Compound	Method	Remark	Result
Ag3Ga on amorphous Al2O3	r²SCAN	a learned potential made the glass; this method failed a lab check: effective work function on HfO₂	effective work function 4.03 eV
PtSc/a-ZrO2 interface	r²SCAN	a learned potential made the glass; this method failed a lab check: effective work function on HfO₂	effective work function 3.67 eV
RuY on amorphous ZrO2	r²SCAN	a learned potential made the glass; this method failed a lab check: effective work function on HfO₂	effective work function 3.55 eV
Al3Au/a-HfO2 interface	r²SCAN	a learned potential made the glass; this method failed a lab check: effective work function on HfO₂	effective work function 3.37 eV
Ba3Ni on amorphous HfO2	r²SCAN	a learned potential made the glass; this method failed a lab check: effective work function on HfO₂	effective work function 3.25 eV
W3Sn/a-Al2O3 interface	r²SCAN	a learned potential made the glass; this method failed a lab check: effective work function on HfO₂	effective work function 4.45 eV
Au3Pt/a-Al2O3 interface	r²SCAN	a learned potential made the glass; this method failed a lab check: effective work function on HfO₂	effective work function 5.20 eV
Mg3Hf/a-ZrO2 interface	r²SCAN	a learned potential made the glass; this method failed a lab check: effective work function on HfO₂	effective work function 3.47 eV
Cr3Zr/a-SiO2 interface	r²SCAN	a learned potential made the glass	effective work function 3.75 eV; work function of the parted electrode 3.38 eV; unrelaxed work of separation 2.32 J/m²
In/a-SiO2 interface	r²SCAN	a learned potential made the glass	effective work function 3.84 eV; work function of the parted electrode 3.90 eV; unrelaxed work of separation 0.039 J/m²
NiOs/a-Al2O3 interface	r²SCAN	a learned potential made the glass; this method failed a lab check: effective work function on HfO₂	effective work function 4.50 eV
SbTa/a-SiO2 interface	r²SCAN	a learned potential made the glass	effective work function 4.40 eV; work function of the parted electrode 4.45 eV; unrelaxed work of separation 0.037 J/m²
Mg3Au/a-SiO2 interface	r²SCAN	a learned potential made the glass	effective work function 3.35 eV; work function of the parted electrode 3.45 eV
BeSi3/a-Al2O3 interface	r²SCAN	a learned potential made the glass; this method failed a lab check: effective work function on HfO₂	effective work function 3.77 eV
CuZr/a-ZrO2 interface	r²SCAN	a learned potential made the glass; this method failed a lab check: effective work function on HfO₂	effective work function 3.81 eV
BiPt/a-HfO2 interface	r²SCAN	a learned potential made the glass; this method failed a lab check: effective work function on HfO₂	effective work function 4.33 eV
Sc3Ca/a-Al2O3 interface	r²SCAN	a learned potential made the glass; this method failed a lab check: effective work function on HfO₂	effective work function 3.41 eV
IrPt/a-HfO2 interface	r²SCAN	a learned potential made the glass; this method failed a lab check: effective work function on HfO₂	effective work function 5.09 eV
Ta3Sc/a-ZrO2 interface	r²SCAN	a learned potential made the glass; this method failed a lab check: effective work function on HfO₂	effective work function 3.74 eV
Zr3Pb/a-Al2O3 interface	r²SCAN	a learned potential made the glass; this method failed a lab check: effective work function on HfO₂	effective work function 3.84 eV
LaSb/a-SiO2 interface	r²SCAN	a learned potential made the glass	effective work function 3.12 eV; work function of the parted electrode 2.62 eV; unrelaxed work of separation 1.37 J/m²
Lu3Zr/a-ZrO2 interface	r²SCAN	a learned potential made the glass; this method failed a lab check: effective work function on HfO₂	effective work function 3.54 eV
CdNi on amorphous HfO2	r²SCAN	a learned potential made the glass; this method failed a lab check: effective work function on HfO₂	effective work function 3.84 eV
Hf3Zn/a-HfO2 interface	r²SCAN	a learned potential made the glass; this method failed a lab check: effective work function on HfO₂	effective work function 3.55 eV
NbTi/a-HfO2 interface	r²SCAN	a learned potential made the glass; this method failed a lab check: effective work function on HfO₂	effective work function 3.64 eV
NbTl/a-Al2O3 interface	r²SCAN	a learned potential made the glass; this method failed a lab check: effective work function on HfO₂	effective work function 4.29 eV
Ni3Al on amorphous Al2O3	r²SCAN	a learned potential made the glass; this method failed a lab check: effective work function on HfO₂	effective work function 4.25 eV
Hf3Zn/a-SiO2 interface	r²SCAN	a learned potential made the glass	effective work function 3.78 eV; work function of the parted electrode 3.69 eV; unrelaxed work of separation 2.02 J/m²
MoRu/a-ZrO2 interface	r²SCAN	a learned potential made the glass; this method failed a lab check: effective work function on HfO₂	effective work function 4.16 eV
PtTl/a-Al2O3 interface	r²SCAN	a learned potential made the glass; this method failed a lab check: effective work function on HfO₂	effective work function 4.22 eV
Rh3Pd/a-SiO2 interface	r²SCAN	a learned potential made the glass	effective work function 4.60 eV; work function of the parted electrode 4.74 eV; unrelaxed work of separation 0.480 J/m²
Au3Ti/a-SiO2 interface	r²SCAN	a learned potential made the glass	effective work function 4.30 eV; work function of the parted electrode 4.42 eV; unrelaxed work of separation 0.575 J/m²